Compound; Space group; Method; Result
orthorhombic Ir2GeSi; Pmn21, #31; RPBE; V/N 15.5 Å³/atom
orthorhombic SnSiO4; Cmmm, #65; PBE+U; computed direct band gap 1.839 eV